gas-phase ligand exchange between WF6 and SiH(CH3)3 to form WHF5 and SiF(CH3)3
functional: ωB97X-D3(BJ)
reaction entropy change ΔS at 298 K and a pressure of 1 bar: 37.8 J/(mol K)
zero-point energy correction to the reaction enthalpy: -1.1 kJ/mol

indium-doped wurtzite GaN (41.7% of cation sites), zero stress, single Ga28In20N48 SQS, homogeneous polarization switching via the nonpolar h-BN-like phase
functional: r2SCAN+rVV10
remark: this method missed its lab check; real films switch at far lower fields
intrinsic switching field from the maximum slope of the energy path, forward: 35.0 MV/cm
backward-switching intrinsic E_c, from the steepest gradient of the energy–polarization path: 35.2 MV/cm

O3 adsorbed at the bare (110) facet of In0.5Ga0.5As, coverage 0.69 per nm², reacted: split into O2 (on As and Ga) and O (on As and Ga), 1 O-O bond opened
functional: RPBE-D3//r2SCAN+rVV10
remark: the same calculation in r2SCAN+rVV10 missed its lab check; the alloy is an ordered stand-in; other products may be lower
reactive adsorption energy from the gas (negative if exothermic): -3.82 eV

(001)-oriented monoclinic HfO2 on amorphous SiO2, O atom (bonded to 1 Si at 1.61 Å and 2 Hf at 2.25 to 2.31 Å; 4.6 Å from the defect's centre; 0.2 Å into the monoclinic HfO2 from the interface) at an O vacancy with 2 La in place of 2 Hf beside it (charge -1; spin moment 1 μB; 0.9 Å into the monoclinic HfO2 from the interface) in a stack
functional: PBEsol ΔSCF on HSE06 geometries
remark: atoms' shifts narrowly missed their lab check; one small model of the interface; the mean of any spin-split line; includes a wider rearrangement of the stack
E_B(O 1s) − mean E_B(O 1s, interior of defect-free monoclinic HfO2): 0.30 eV